SevenNet-0 (machine-learned potential) gives TiNbNi2Zn2 (space group No. 164) a lowest optical-branch frequency at the BZ center (negative for an imaginary mode) of 61.10 cm⁻¹.
PET-OMat-S+D3(BJ) (machine-learned potential) predicts that MoSiGe (space group No. 153) (at 6 GPa) has a lowest optical-branch frequency at the BZ center (negative for an imaginary mode) of 151.4 cm⁻¹.